Calculated properties

We ran DFT (r2SCAN) on monoclinic Ag3Al5 (Cm) and found that its ε′(633 nm) is -30 and its Im(ε) at 633 nm is 29.